Computed values

crystal & symmetry & method & result \\
\hline
lanthanum palladium beryllium nitride LaPdBeN & P4/nmm, No. 129 & DFT-r2SCAN & absorption cross section per unit volume of a small sphere in water from 400 to 700 nm 18 μm²/μm³; absorption cross section per unit volume of a small sphere in water from 700 to 1350 nm 13 μm²/μm³ \\
Y2Zn17 & R-3m & DFT-r2SCAN & Fermi-level density of states 0.21 per eV per atom \\